With r2SCAN, we obtain for Nd3ZnO in No. 63 a calculated density of 7.26 g/cm^3, a signed distance to the hull of all other phases (positive above) of 2 meV per atom and a total density of states (TDOS) at E_F of 0.67 per eV per atom.

With r2SCAN+DMFT at 600 K with no U on the anions, paramagnetic, from the conductivity under 0.5 eV, we obtain for YReO4 in Cmcm (double counting: following, bands: r2scan, kelvin: 600, wavelength: 633) a plasma energy ħω_p from σ_1(ω) below 0.5 eV in dynamical mean-field theory of 3.47 eV.

Calculations on wolframite-type indium tantalate (temperature: 300) with PET-OMAD, anharmonic (SCPH), static frequency at 300 K, on a structure that the potential relaxed and DFT didn't yield a static-limit frequency of the softest q = 0 optical phonon at 300 K from SCPH with a machine-learned force field of 105 cm^-1.

Calculations on MnFe2B4 in No. 71 with r2SCAN+rVV10 yield an atomic volume of 8 Å3/atom.

With r2SCAN, we obtain for LaCuOSe in P4/nmm an E_form of -2.2 eV/atom.

Calculations on NdPdBi2 (101) in No. 129 with r2SCAN+rVV10 yield a work function of 4.3 eV.

With r2SCAN, we obtain for MgPd2 in No. 62 a percentage of the positive CTE contribution offset by negative-Grüneisen modes at 300 K (r2SCAN) of 0.00 % and a r2SCAN full-QHA average linear CTE at 300 K of 14.9 10⁻⁶/K.

Calculations on Li4V7O12 in No. 4 with r2SCAN+U (remark: without LO-TO splitting) yield an ω_max(Γ) of 680 cm^-1.